First-principles data

Q: What does DFT (LDA) give for Al2AsPO8 (I-4) (remark: doubtful: it includes the strain energy of another functional's geometry)?
A: The formation energy referenced to the I4̄ phases of AlAsO₄ and AlPO₄ is 1.158 meV atom⁻¹.